Simulation summary

compound & symmetry & functional & result \\
\hline
CuPdSrZn2 & Imm2 & r2SCAN & quadrupole coupling size (Pd) 78.2 MHz; highest NQR line (Pd) 21.9 MHz; field gradient Vzz (Cu) -2.59 ×10²¹ V/m²; field gradient's asymmetry (Cu) 0.24; quadrupole coupling size (Cu) 13.8 MHz; highest NQR line (Cu) 6.96 MHz \\
LaMg9Pd3 & C2/m & r2SCAN & elastic constant (C44) 40.0 GPa; elastic constant (C55) 13.5 GPa; elastic constant (C66) 23.3 GPa; elastic constant (C15) -1.7 GPa; elastic constant (C25) -4.7 GPa; elastic constant (C35) 0.7 GPa \\